Task: estimate the r2SCAN result for a Ga atom (bonded to 4 O; 2.70 Å from the defect) at interstitial H (charge +1; as a hydroxyl; nearest metals Ga at 2.4 Å, Zn at 2.5 Å, Ga at 2.7 Å, Ga at 3.4 Å and Zn at 3.5 Å) in amorphous InGaZnO4 of low density (5.24 g/cm³) (remark: such values missed their lab check; a learned potential made the glass).
Answer: quadrupole coupling C_Q of ⁷¹Ga -26.7 MHz and field-gradient asymmetry η 0.72